Calculated properties

- Pa2GeS in #166, compare: elements: PBEsol V_PBEsol 22.07 A^3/atom, PBEsol formation enthalpy ΔH_f at 0 K -1.077 eV per atom